Calculated properties

| compound | symmetry | theory | remark | E_form [eV/atom] | expt. |
|---|---|---|---|---|---|
| Pb₆SSe₂Te₃ | C2/m | LAK | - | -0.60 | - |
| Nb₃Ta₂W₃ | Immm | PET-MAD-S 1.6 (machine-learned potential) | - | -0.02 | - |
| CdGa₂O₄ | R3m | LDA | doubtful: it includes the strain energy of another functional's geometry | -1.96 | CdGa2O4 (Fd-3m): formation enthalpy -1355 kJ/mol (298 K) |
| Rb₂AsGeH | P2₁/m | LDA | - | -0.43 | - |